Simulation summary

| Crystal | Space group | Functional | Result |
|---|---|---|---|
| tavorite iron(III) sulfate fluoride | C2/c | r²SCAN+U | electrons per atom (filled shells, Fe 3d) 5.6; band centre from the valence band top (filled shells, Fe 3d) -5.74 eV; electrons per atom (filled shells, S 3p) 1.2; band centre from the valence band top (filled shells, S 3p) -6.13 eV; electrons per atom (filled shells, O 2p) 4.9; band centre from the valence band top (filled shells, O 2p) -2.87 eV |
| La2LuSe3 | P-3m1 | r²SCAN+rVV10 | field gradient Vzz (La) -1.95 ×10²¹ V/m²; field gradient's asymmetry (La) 0.00; quadrupole coupling size (La) 9.71 MHz; highest NQR line (La) 2.08 MHz; field gradient Vzz (Lu) 1.23 ×10²¹ V/m²; field gradient's asymmetry (Lu) 0.00 |
| Ni7As2Te | I4/mmm | r2SCAN | nearest neighbours (Ni–As) 2.32 Å; nearest neighbours (Ni–Ni) 2.61 Å; nearest neighbours (Ni–Te) 2.61 Å |
| AgNp3O12Rb2 | R-3m | r²SCAN shifted to the HSE06 gap | theoretical onset above band gap 0.16 eV; onset of direct absorption at 10 per μm 3.27 eV; direct absorption at 589 nm 0.00 per μm; efficiency of an ideal solar cell 0.5 μm thick by direct absorption 8.4 % |